| crystal | symmetry | case | theory | remark | result |
|---|---|---|---|---|---|
| the aqueous cleavage of the Si-N bond of Si(NHSiH3)2(NH2)-NHSiH3 (a cluster model of silicon nitride) by OH⁻ | - | 3 further explicit waters, etchant at 1 mol/L, associative path | LC-ωPBE-D3(BJ)/SMD//B3LYP-D4 | this method missed its lab check | ΔG(separated reactants → reactant complex) at 25 °C 33.5 kJ mol⁻¹; G_rel of the 1st TS (forming Si–O bond, 25 °C, zero at separated reactants) 59.5 kJ mol⁻¹; Gibbs energy change from the separated reactants to the first intermediate (adduct) at 25 °C 34.9 kJ mol⁻¹; free energy of the hydrogen-transfer transition state TS2 with respect to the isolated reactants at 25 °C 59.8 kJ mol⁻¹; second-intermediate free energy referenced to the free reactants (adduct, 25 °C) 56.2 kJ mol⁻¹; product-complex free energy at 25 °C, referenced to the free reactants -19.8 kJ mol⁻¹ |
| amorphous Ta₂O₅ surface bearing 4.7 OH groups per nm² | - | reaction O-H* + HfCp2Cl2 → O-Hf(C5H5)Cl2* + CpH (HfCp2Cl2 = dichlorobis(cyclopentadienyl)hafnium), 1.27 nm² periodic slab, gas held at 10 Pa | transition-state theory on ωB97M-V//r²SCAN+rVV10 | r2SCAN+rVV10 missed its lab check on sticking probabilities; one patch of a glass that a learned potential made; the slab has a lower form; with estimated vibrations | decadic logarithm of the rate coefficient in s⁻¹ for reaction out of the adsorbed state at 250 °C -1.6 |
| amorphous In-Ga-Zn oxide (In:Ga:Zn = 1:1:2) | - | O atom (bonded to 1 In, 1 Ga and 2 Zn; 2.65 Å from the defect) at an O vacancy (charge 0; the missing O was bonded to 1 In, 1 Ga and 1 Zn; nearest metals Ga at 1.4 Å, In at 1.8 Å, Zn at 2.4 Å, Zn at 3.2 Å and Zn at 3.3 Å) | LAK on r²SCAN geometries | such values missed their lab check; a learned potential made the glass | ¹⁷O quadrupole coupling C_Q (eQV_zz/h) -3.17 MHz |
| dissociative electron attachment to gas-phase WOF₂ yielding F⁻ and WOF | - | - | ωB97M-V//ωB97X-D3(BJ) | not checked against measurements | minimum energy thermochemically required for the reaction at 0 K 2.87 eV |
| bare Ta(110) | - | ordered monolayer of the carboxylic acid C5H10O2 (R-COOH → RCOO* + ½ H2, R = butyl), 4.35 molecules per nm², 1 per cell | optB88-vdW on rev-vdW-DF2 geometries | not checked against measurements; a carboxylate has bent over, and binds through its carbon too | monolayer formation energy per molecule from the uncoated substrate and the vapor (negative values favorable) -3.71 eV |
| bare Cu(111) slab | - | reaction HfCp(OMe)3 → Hf(OMe)3* + C5H5* (HfCp(OMe)3 = (cyclopentadienyl)trimethoxohafnium), A = 0.88 nm² per cell | r²SCAN+rVV10 | not checked against measurements | reaction energy from the separated reactants to the adsorbed products -1.65 eV |
| H_i defect in amorphous Ga-Zn oxide, cation ratio Ga:Zn = 1:5 | - | - | DD-PBE0 | a learned potential made the glass; not checked against measurements; a larger cell would probably lower r2SCAN's barrier at most sites | σ(Em,min) over sites, metal-bound H → OH, q = -1 0.25 eV |
| a free-standing (101) film of 6 cation layers cut from rutile (P42/mnm) GeO2 | - | at -2% biaxial strain, bare | r²SCAN+rVV10 | not checked against measurements | average nearest-neighbour bond length in cation plane 1 counted inwards from the surface (mean of upper and lower faces) 1.850 Å; average nearest-neighbour bond length in cation plane 2 counted inwards from the surface (mean of upper and lower faces) 1.873 Å; average nearest-neighbour bond length in cation plane 3 counted inwards from the surface (mean of upper and lower faces) 1.874 Å |
| (001) silicon with a Si₄O₅N₂ overlayer | - | Si dangling bond (backed by three Si, a model of the Pb1 centre) with added Cl near the interface, at a depth of 1.1 Å in the Si from interface 2 | r2SCAN meta-GGA | one site in one model; the site was built around H, so may be tight; a lower structure may be missing; not checked against measurements | E(products) − E(reactants) for passivation by atom exchange with molecular Cl₂, with εF at silicon midgap -1.40 eV; passivation energy with HCl, releasing 1/2 H₂ (negative if exothermic, Fermi level at Si midgap) -0.44 eV |
| amorphous Al2O3 with 7.2 OH per nm² | - | reaction [C6H4N3]* + Mo(CO)6 → [C6H4N3]Mo(CO)5* + CO at a full inhibitor layer of benzotriazole (bound by benzotriazole + OH* → C6H4N3* + H2O; 3.6 per nm²), 1.11 nm² cell | r²SCAN+rVV10 | one patch of a glass that a learned potential made; the slab has a lower form | reacting Mo-N distance at the transition state 2.91 Å; reacting Mo-C distance at the transition state 2.89 Å |
| methylated amorphous SiO2 (a model of SiOCH), with 2.8 Si-CH3 and 1.4 OH per nm² | - | H2 adsorbed on a full inhibitor layer of (diethylamino)trimethylsilane (bound by SiMe3(NEt2) + H* → SiC3H9* + C4H11N; 0.7 per nm²), 1.45 nm² cell, gas at 10 Pa | transition-state theory on optB88-vdW//r²SCAN+rVV10 | r2SCAN+rVV10 missed its lab check on layers' densities and losses; one patch of a glass that a learned potential made; the slab may have a lower form | lg θeq for molecular adsorption at 250 °C, with no reactions considered -7.3 |
| Ti₂N | P4₂/mnm, no. 136 | Cu dopant on a Ti site, rich limits from the elemental reference phases or the onset of spontaneous vacancy formation, neglecting secondary compound phases | optB86b-vdW on r²SCAN geometries | not checked against measurements | Cu impurity formation energy in the Ti-rich limit, referenced to bulk Cu 3.22 eV; Cu impurity formation energy in the N-rich limit, referenced to bulk Cu 1.04 eV |
| freestanding Hf₀.₅Zr₀.₅O₂ membrane with (011) faces and 8 cation layers, derived from the polar oIII polymorph (Pca2_1) | - | in-plane cell relaxed, areas from the as-cut cell, no adsorbates, polar axis along [001], Hf and Zr on alternating planes, faces identified by the as-cut polarization | r²SCAN+rVV10 | not checked against measurements; the film left that phase as it relaxed, and what it became depends on the search; the k-mesh can miss a band edge | ionization energy at the positive polar face 6.86 eV; VBM depth below the vacuum level of the negative polar face 6.86 eV; electron affinity (EA) on the face with positive polarisation charge 2.42 eV; depth of the conduction band minimum below the vacuum level of the negative polar face 2.42 eV; calculated electronic band gap (counting any surface states) 4.44 eV |
| bare Mo(110) versus hydroxylated monoclinic ZrO2(-111), with 4.5 bridging OH per nm² | - | initial uptake of MoO2Cl2 after the inhibitor 3-hexyne (100 Pa; a full layer wherever it stays), precursor at 10 Pa | transition-state theory on r²SCAN+rVV10 (no better than guessing on published processes) | this method missed its lab check on sticking probabilities; first steps on ideal surfaces, not a film's selectivity; this approach missed its lab check on selectivity; uptake on Mo(110) is rough; uptake on ZrO2 is rough | decadic logarithm of the uptake rate ratio r(Mo(110))/r(ZrO₂) at 250 °C -3.2; decadic logarithm of the uptake rate ratio r(Mo(110))/r(ZrO₂) at 400 °C -3.5; decadic logarithm of the uptake rate ratio r(Mo(110))/r(ZrO₂) at 550 °C -3.7 |
| gaseous AlH(OEt) | - | name: ethoxohydridoaluminium | binary-encounter-Bethe (BEB) theory on Hartree-Fock orbitals with an ωB97M-V threshold | not checked against measurements | total ionization cross section at an incident electron energy of 8 eV 0.0965 Å²; total ionization cross section at an incident electron energy of 10 eV 0.515 Å²; total ionization cross section at an incident electron energy of 12 eV 0.875 Å²; total ionization cross section at an incident electron energy of 15 eV 1.93 Å²; total ionization cross section at an incident electron energy of 20 eV 4.18 Å²; total ionization cross section at an incident electron energy of 30 eV 7.38 Å² |
| (0001)-oriented β-Si₃N₄ with 6.0 NH₂ and 6.0 NH surface species per nm² | - | band of the antisymmetric N-H stretch of weakly hydrogen-bonded NH2 bonded to Si (2 modes per cell) at the reacting site before the step N-H* + SiMe3Cl → N-SiMe2Cl* + CH4, in-plane cell area of 1.5 nm² | r²SCAN+rVV10 | not checked against measurements | out-of-plane IR intensity per cell 7.3 km/mol |
| gas-phase EI fragmentation pathway SF₅Br + e⁻ → SF₅ + Br⁺ + 2e⁻ | - | - | ωB97M-V//ωB97X-D3(BJ) | not checked against measurements | minimum energy thermochemically required for the reaction at 0 K 13.53 eV |
| freestanding ZrO₂ membrane with (111) faces and 3 cation layers, derived from the polar oIII polymorph (Pca2_1) | - | 4 adsorbed H₂O per face in a 46 Å² cell, negative face given 1 H⁺ taken from the positive face, polar direction c | one-shot HSE06 on r²SCAN+rVV10 orbitals and geometries | not checked against measurements | surface energy per unit area (mean of both faces, relative to the crystal and free H2O at 0 K) -0.19 J/m2; ΔE vs. bulk m-phase (P21/c) and free H₂O at 0 K -26.1 meV per cation; parent-crystal ΔE vs. bulk monoclinic (P21/c) 62.4 meV per cation; H₂O adsorption energy per cell relative to the bare film (negative = favorable) -7.874 eV |
| adsorbed HCO on Si-terminated tetragonal MoSi₂(112) | - | - | rev-vdW-DF2 | - | d(C_ads–Si_surf), shortest 1.90 Å; d(C_ads–Mo_surf), shortest 2.31 Å; d(O_ads–Si_surf), shortest 1.69 Å; C-H bond length of the adsorbed species 1.10 Å; C-O bond length of the adsorbed species 1.42 Å |
| bare Mo(110) | - | reaction [C6H17N2Si]* + Mo(PhEt)2 → [C6H17N2Si]Mo(PhEt)* + PhEt (Mo(PhEt)2 = bis(ethylbenzene)molybdenum) at a full inhibitor layer of bis(dimethylamino)dimethylsilane (bound by SiMe2(NMe2)2 → SiC6H17N2* + ½ H2; 2.0 per nm²), 1.54 nm² cell | r²SCAN+rVV10 | not checked against measurements; a structure isn't fully relaxed; an unconfirmed saddle | ETS relative to the separated reactants 1.66 eV |
| reaction MgH₂(g) → MgH(g) + H(g) | - | - | PBE0-D3(BJ)//ωB97X-D3(BJ) | not checked against measurements | bond dissociation energy (BDE) at 0 K 2.79 eV |
| gas-phase silylation reaction Al(CH₃)₂Cl + SiHCl₃ → Al(SiCl₃)(CH₃)₂ + HCl | - | - | transition-state theory with Eckart tunneling on CCSD(T)//ωB97X-D3(BJ) | not checked against measurements | log10 k at 100 °C (high-pressure limit, k in cm³ molecule⁻¹ s⁻¹) -38.4; log10 k at 200 °C (high-pressure limit, k in cm³ molecule⁻¹ s⁻¹) -33.4; log10 k at 300 °C (high-pressure limit, k in cm³ molecule⁻¹ s⁻¹) -30.1; log10 k at 400 °C (high-pressure limit, k in cm³ molecule⁻¹ s⁻¹) -27.8 |
| BaAlGe | P6̄m2, no. 187 | r²SCAN geometry | GGA-PBEsol | the lattice has imaginary phonons at 295 K in one or more functionals | Sharvin conductance per unit area through the (0001) plane 0.232 ×10¹⁵ S/m²; Sharvin conductance per unit area through the (101̄0) plane 0.408 ×10¹⁵ S/m²; Sharvin conductance per unit area through the (112̄0) plane 0.404 ×10¹⁵ S/m²; Sharvin conductance per unit area through the (101̄1) plane 0.366 ×10¹⁵ S/m² |
| gaseous NI | - | name: nitrogen monoiodide | binary-encounter-Bethe (BEB) theory on Hartree-Fock orbitals with an ωB97M-V threshold | not checked against measurements; its ionization threshold is unsure | ionization rate constant Kiz for Maxwellian electrons at Te = 2 eV 2.6e-16 m³/s; ionization rate constant Kiz for Maxwellian electrons at Te = 3 eV 2e-15 m³/s; ionization rate constant Kiz for Maxwellian electrons at Te = 5 eV 1.2e-14 m³/s; ionization rate constant Kiz for Maxwellian electrons at Te = 10 eV 5.3e-14 m³/s |
| Bi-substituted SiGe (F-43m, Si-site dopant fraction 6.25%, dopant concentration 1.5×10²¹ cm⁻³) | - | long-range-ordered alloy, regularly spaced neutral dopants, constrained to the pristine r2SCAN cell, no SO coupling | r2SCAN meta-GGA | not checked against measurements | L-valley energy relative to the conduction band minimum in the undoped host 0.421 eV; doping shift ΔEL − ΔEc of the CB valley at L relative to the band edge 0.007 eV |
| surface reaction SiHF₃* → SiF₃* + H* on the Ni-terminated δ-Ni₂Si(100) surface (axes b < a < c) | - | - | harmonic transition-state theory on rev-vdW-DF2 | this method missed its lab check on barriers; it probably has a faster way to split | log10 of the forward rate constant in s⁻¹ at 200 °C 12.7; log10 of the forward rate constant in s⁻¹ at 300 °C 12.9; log10 of the forward rate constant in s⁻¹ at 400 °C 13.0; log10(k_rev/s⁻¹) at 300 °C, per site at unit coverages 11.7; log10 of the reactive sticking coefficient at 300 °C 0.0 |
| Sb-doped wurtzite GaN with Sb on 4.17% of cation sites | - | no applied stress, one SQS realization with cell contents Ga₄₆Sb₂N₄₈ | r²SCAN+rVV10 | not checked against measurements | a-axis lattice parameter 3.193 Å; c-axis length 5.221 Å |
| the reaction Al(CH3)* → Al* + CH3* on Ru(10-11) | - | - | harmonic transition-state theory on r²SCAN+rVV10//rev-vdW-DF2 | the same calculation in rev-vdW-DF2 missed its lab check on barriers | log10 of the forward rate constant in s⁻¹ at 200 °C 5.3; log10 of the forward rate constant in s⁻¹ at 300 °C 6.4; log10 of the forward rate constant in s⁻¹ at 400 °C 7.1; log10(k_rev/s⁻¹) at 300 °C, per site at unit coverages 5.0 |
| MgO | Fm-3m | Ti on Mg's site | HSE06 hybrid DFT | this method missed its lab check on levels | photoluminescence linewidth at 300 K for recombination of a conduction-band electron with the defect in charge state +2 0.81 eV |
| polar orthorhombic HfO₂ with Sn substituting for 3.12% of the cations | - | at zero stress, single quasirandom Hf₃₁SnO₆₄ supercell without domain walls, tensor axes: 1 long axis, 3 along P (P = 0 in fluorite) | r²SCAN+rVV10 | not checked against measurements | elastic constant C44 99 GPa; elastic constant C55 97 GPa; elastic constant C66 141 GPa |
| HF-adsorbed Ge(100) (θ = 3.1 HF/nm², clean starting surface: p(2×2), buckled dimers) | - | surface area of 1.28 nm² per cell | r²SCAN+rVV10 | from a provisional projection | initial mean ICOHP of intact Ge–Ge backbonds, surface Ge later bonded to 1 added F -4.59 eV; average back-bond ICOHP to Ge after surface modification (unbroken bonds, surface Ge with 1 added F) -5.14 eV |
| gaseous C6H5Cl | - | name: chlorobenzene | ωB97M-V without VV10//ωB97X-D3(BJ) | - | permanent electric dipole moment 1.70 D; electronic contribution to the mean static polarizability 12.4 Å3 |